Q: What does PBEsol give for Cu1 La1 Ni1 Y1 (Amm2, no. 38)?
A: The bulk resistivity at room temperature is 54.2 uOhm cm.

Q: What does PBEsol give for C54 titanium disilicide (-1.2% uniaxial strain along [001])?
A: The bulk resistivity at room temperature is 10.5 uOhm cm.
As measured, unstrained TiSi2 (Fddd) has a resistivity of 17 μΩ cm.

Task: estimate the r2SCAN result for ZrTa2Mo6 (P-31m).
Answer: bulk resistivity at room temperature 8.3 uOhm cm

Task: estimate the r2SCAN result for Ir2 Ni1 Ti3 Zn3 (P-62m, no. 189).
Answer: bulk resistivity at room temperature 123.1 uOhm cm